rev-vdW-DF2 on r2SCAN+rVV10 geometries run on densified amorphous SiO2 network, reaction Si-O + H2O → Si-OH + H-O of one molecule with one Si-O bond, a single 1.64 Å bond, picked for its low product energy, between the attacked Si (bound to 4 O) and the leaving O (bound to 2 Si, bond angle 123°) (remark: barely checked against measurements; the glass is a bond-switching model; probably about 0.2 eV too low, to judge by coupled cluster on molecules) finished: energy of the transition state with respect to the separated reactants (free molecule and glass) = 0.94 eV, activation energy relative to the molecule's lowest-energy state next to the bond = 0.88 eV
optB88-vdW//r2SCAN+rVV10 run on pristine Ru(0001), reaction Ru(EtCp)2 → C14H17Ru* + H* (by C-H scission; Ru(EtCp)2 = bis(ethylcyclopentadienyl)ruthenium) at a full inhibitor layer of butanoic acid (bound by nPrCOOH → C4H7O2* + ½ H2; 6.3 per nm²), in-plane cell area 1.57 nm² (remark: not checked against measurements; a structure isn't fully relaxed; from a constrained structure, not a true saddle; the inhibitors move aside, over an unknown barrier) finished: TS energy relative to separated reactants = 3.93 eV, E_TS − E_IS, with the adsorbed state as initial state (IS) = 4.67 eV, inhibitor-induced shift in transition-state energy (inhibited minus uninhibited surface, each at its best site) = 5.60 eV